DFT results

With r2SCAN, we obtain for a Si dangling bond (backed by three C) with added S near the interface of nitrided SiO2 on the polar faces of 4H-SiC (0.7 Å into the 4H-SiC from interface 1, the Si face, (0001), of 4H-SiC against nitrided SiO2) (remark: one site in one model; shallow levels aren't counted; a lower structure may be missing; the passivant also bonds to other atoms; its depth differs with its charge) a trap charge state in equilibrium with E_F at E_v of 4H-SiC of 1 e and a lowest-formation-energy charge state at the 4H-SiC conduction band minimum of -1 e.